Computed values

formula & symmetry & case & functional & remark & result \\
\hline
Mg3VN2Se2 & P21 & - & r2SCAN+rVV10 & - & crystallographic density Dx 3.82 g/cm^3; decomposition energy ΔEd (compound minus competing phases) 151 meV atom⁻¹; cohesive energy per atom 4.39 eV atom⁻¹ \\
monoclinic In2SnO4 & No. 14 & - & r2SCAN+rVV10 & - & formation energy per atom -1.62 eV atom⁻¹ \\
Pd3AgH4 & Fm-3m & - & r2SCAN & - & K0 132 GPa \\
cubic GaGe14Sb & No. 216 & start: HSE06 & G0W0@HSE06 with spin-orbit coupling & - & energy margin of the topological classification (G0W0) 0.24 eV; signed inversion gap at the G0W0 level (negative when bands are inverted) 0.24 eV; lasting inversion energy from one-shot GW 0.24 eV \\
rhombohedral B6C2F12 & No. 148 & - & HSE06 & - & calculated electronic band gap 8.32 eV \\
orthorhombic PbMn2F6(011) & No. 31 & - & r2SCAN+U & - & surface formation energy 0.35 J m-2 \\
orthorhombic V3In2Sn5 & No. 38 & - & r2SCAN & - & maximum local magnetic moment 1.70 Bohr magnetons; μ0M 0.00 T; abs((N_↑ − N_↓)/(N_↑ + N_↓)) at EF 3 % \\
monoclinic Yb2MnFeO6 & No. 14 & - & r2SCAN & not an altermagnet & maximum spin polarization of the current over all directions 0.00 %; largest altermagnetic band splitting 0.00 eV; average AM spin splitting 0.000 eV \\